crystal, space group, case, theory, remark, result
La2MnSiO6, "P-1, triclinic", -, PBE, not the ground state; doubtful, hole mass (harmonic mean over directions) 1.738 m_e
GeSc4Te7, "P-3m1, trigonal", -, rev-vdW-DF2, -, hole mass (harmonic mean over directions) 0.349 m_e
ScAlGa2O6, "Cm, monoclinic", -, mBJ, doubtful, hole mass (harmonic mean over directions) 2.610 m_e
cubic RbMnF3, -, -, TPSS, doubtful, hole mass (harmonic mean over directions) 3.140 m_e
ordered AgCl0.6I0.4, "Immm, orthorhombic", "biaxial ε∥ = +1%, (001) plane", GFN1-xTB (tight binding), doubtful, hole mass (harmonic mean over directions) 0.639 m_e
Pb2MoO5, "C2/m, monoclinic", -1% axial strain in the [010] direction, LDA, -, "hole mass (harmonic mean over directions) 1.792 m_e; energy relative to the unstrained cell 0.281 meV/atom; uniaxial stress, positive in tension -0.530 GPa"
cubic double perovskite Ba2YNbO6, -, "biaxial ε∥ = +1.5%, (001) plane", r2SCAN, doubtful, hole mass (harmonic mean over directions) 1.478 m_e
Ta2O5, "Pbam, orthorhombic", +1.2% [100]/[010] shear strain, PBE, doubtful, hole mass (harmonic mean over directions) 4.934 m_e
ordered Hf0.25Zr0.5Ti0.25O2, "I-42m, tetragonal", -1.5% axial strain in the [100] direction, mBJ, -, hole mass (harmonic mean over directions) 1.880 m_e
ordered ScGa0.5Al0.5O3, "R3, rhombohedral", -, PBEsol, -, hole mass (harmonic mean over directions) 1.561 m_e
AlB7N8, "Cmm2, orthorhombic", -1% axial strain in the [100] direction, GFN1-xTB (tight binding), doubtful, hole mass (harmonic mean over directions) 1.021 m_e
ordered Mg0.5Zn0.5O, "Cm, monoclinic", -1.2% axial strain in the [010] direction, PBE, doubtful, hole mass (harmonic mean over directions) 0.833 m_e
ordered SrHf0.5Ti0.5O3, "I4/m, tetragonal", -, mBJ, doubtful, hole mass (harmonic mean over directions) 2.232 m_e
CuAlTe2, -, "free-standing 2D crystal, +6% in-plane uniaxial strain perpendicular to the shortest lattice vector, other dimensions fixed", optB88-vdW, -, "hole mass (harmonic mean over directions) 0.414 m_e; energy relative to the unstrained cell 22.70 meV/atom; uniaxial stress, positive in tension 2.741 N/m"
ordered In0.5Ga0.5P0.75As0.25, "R3m, rhombohedral", -, PBEsol, doubtful: the gap is so narrow that the bands may be inverted, hole mass (harmonic mean over directions) 0.091 m_e
α-quartz SiO2, P3121, -1.5% biaxial strain in the (0001) plane, PBE, doubtful, hole mass (harmonic mean over directions) 3.442 m_e